Computed values

1. Mg22Ti6O27 (P-1): r2SCAN shear modulus 132 GPa, Young's modulus 316 GPa
2. LaPt6 (R-3m): r2SCAN+rVV10 shear modulus 72 GPa, Young's modulus 194 GPa